DFT results

Q: What does PET-OMat-S (machine-learned potential) give for Mo3CrN2 in No. 12?
A: The softest optical mode frequency at q = 0 (negative if unstable) is 82.41 cm-1.